Calculated properties

formula, space group, system, functional, remark, result
ordered Sc0.125Al0.875N, No. 8, "Cr_{Al}, chemically ordered alloy, 2a site, 4 N neighbors, mean bond length 1.91 Å", DD-RSH-CAM, -, "nearest-neighbour Cr–N distance, charge state -1 2.10 Å; Cr dopant offset from the lattice site at q = -1 0.07 Å; nearest-neighbour Cr–N distance, charge state -2 2.16 Å; Cr dopant offset from the lattice site at q = -2 0.11 Å"
AlN, -, Cr_{Al}, DD-RSH-CAM, -, "nearest-neighbour Cr–N distance, charge state +1 1.85 Å; Cr dopant offset from the lattice site at q = +1 0.03 Å; nearest-neighbour Cr–N distance, charge state 0 1.95 Å; Cr dopant offset from the lattice site at q = 0 0.07 Å; nearest-neighbour Cr–N distance, charge state -1 2.04 Å; Cr dopant offset from the lattice site at q = -1 0.01 Å"
β-Si3N4, -, Cr_{i}, DD-RSH-CAM, -, "nearest-neighbour Cr–N distance, charge state +2 2.33 Å; nearest-neighbour Cr–N distance, charge state +1 2.35 Å; nearest-neighbour Cr–N distance, charge state -1 2.31 Å; nearest-neighbour Cr–N distance, charge state -4 2.37 Å"
h-BN, -, Cr_{B}, HSE06, -, "nearest-neighbour Cr–N distance, charge state +1 1.77 Å; Cr dopant offset from the lattice site at q = +1 1.00 Å; nearest-neighbour Cr–N distance, charge state 0 1.83 Å; Cr dopant offset from the lattice site at q = 0 1.05 Å; nearest-neighbour Cr–N distance, charge state -1 1.90 Å; Cr dopant offset from the lattice site at q = -1 1.10 Å"
GaN, -, Cr_{i}, r2SCAN, -, "nearest-neighbour Cr–N distance, charge state +3 2.02 Å; nearest-neighbour Cr–N distance, charge state +2 2.03 Å; nearest-neighbour Cr–N distance, charge state +1 2.03 Å; nearest-neighbour Cr–N distance, charge state 0 1.96 Å"
ordered In0.125Al0.875N, No. 8, "Cr_{Al}, atomically ordered alloy, substitution at the 4b Wyckoff site, 4 neighbouring N atoms, average site–N distance 1.89 Å", HSE06, -, "nearest-neighbour Cr–N distance, charge state -1 2.04 Å; Cr dopant offset from the lattice site at q = -1 0.11 Å"
YAl3N4, Cm, "interstitial Cr, an ordered alloy", HSE06, this charge state isn't settled, "nearest-neighbour Cr–N distance, charge state +5 1.72 Å; nearest-neighbour Cr–N distance, charge state +4 1.83 Å; nearest-neighbour Cr–N distance, charge state +3 1.95 Å; nearest-neighbour Cr–N distance, charge state +2 1.98 Å; nearest-neighbour Cr–N distance, charge state 0 1.89 Å; nearest-neighbour Cr–N distance, charge state -1 1.90 Å"
ordered Ga0.125Al0.875N, No. 8, "Cr_{Ga}, chemically ordered alloy", r2SCAN, -, "nearest-neighbour Cr–N distance, charge state +3 1.76 Å; Cr dopant offset from the lattice site at q = +3 0.02 Å; nearest-neighbour Cr–N distance, charge state +2 1.81 Å; Cr dopant offset from the lattice site at q = +2 0.03 Å; nearest-neighbour Cr–N distance, charge state +1 1.87 Å; Cr dopant offset from the lattice site at q = +1 0.03 Å"